| formula | symmetry | method | result |
|---|---|---|---|
| K₂PdH₄ | P4/mmm | r2SCANh | calculated lowest direct bandgap 2.67 eV; mass density 2.46 g/cm^3 |
| IrTe2I | P21/c | r2SCAN+rVV10 | calculated lowest direct bandgap 1.02 eV |